Computed values

amorphous InGaZnO4 of low density (5.53 g/cm³), O atom (bonded to 2 In, 1 Ga and 1 Zn; 3.22 Å from the defect) at an O vacancy (charge 0; the missing O was bonded to 1 In, 1 Ga and 1 Zn; nearest metals Zn at 2.2 Å, In at 2.2 Å, Ga at 2.6 Å, Zn at 3.2 Å and Zn at 3.3 Å)
functional: DFT (r2SCAN)
remark: such values missed their lab check; a learned potential made the glass; it may ionize in a larger cell
quadrupole coupling C_Q of ¹⁷O: -2.98 MHz
field-gradient asymmetry η: 0.71